Calculated properties

Compound & Space group & Case & Theory & Result \\
\hline
Ni7Ag2 & P-62m & - & MACE-MPA-0 (machine-learned potential) & lowest zone-center optical phonon frequency (negative if imaginary) 36.48 cm^-1 \\
Ca2HfS4 & Pbam & on the lattice of Sr2HfS4 & GGA-PBEsol & hole effective mass mh* harmonically averaged over directions 0.628 m_0 \\